Computed values

r²SCAN+rVV10//rev-vdW-DF2 run on decomposition of chemisorbed or physisorbed CH3C(CH)O to surface-bound CH3CCH and O on Al/Rh-terminated RhAl(110) (remark: not checked against measurements) finished: reaction energy with each species adsorbed separately = -0.64 eV